DFT results

delafossite AgScO$_{2}$ (R-3m, rhombohedral), (11-20) surface, 4.8 Å film | r2SCAN | specific surface energy: 1.28 J/m^2
ordered Ta$_{0.75}$Nb$_{0.25}$P (Imm2, orthorhombic), (100) surface, 8.2 Å film | r²SCAN+SOC (remark: doubtful: it includes the strain energy of another functional's geometry) | specific surface energy: 2.63 J/m^2